When the gas-phase dissociation LaH(NEtMe)2⁺ → La(NEtMe)2 + H⁺ is calculated with ωB97M-V//ωB97X-D3(BJ) (remark: not checked against measurements), the dissociation energy at 0 K is 9.75 eV.
We ran ωB97M-V//ωB97X-D3(BJ) on the gas-phase dissociation Pt(OH)(acac)⁺ → Pt(OH) + acac⁺ (rearranged) (acac: acetylacetonato) (remark: not checked against measurements) and found that its dissociation energy at 0 K is 3.83 eV.
We ran ωB97M-V//ωB97X-D3(BJ) on the gas-phase dissociation BMe2(dmp)⁺ → BMe(dmp) + CH3⁺ (dmp: 3-dimethylaminopropyl) (remark: not checked against measurements) and found that its dissociation energy at 0 K is 6.07 eV.
We ran ωB97M-V//ωB97X-D3(BJ) on the gas-phase dissociation Cu(acac)(thf)⁻ (in loosely held pieces) → Cu(acac)⁻ + THF (acac: acetylacetonato, thf: tetrahydrofuran) (remark: not checked against measurements; the ion is at best metastable; a dipole-bound anion wouldn't show in this basis) and found that its dissociation energy at 0 K is 0.37 eV.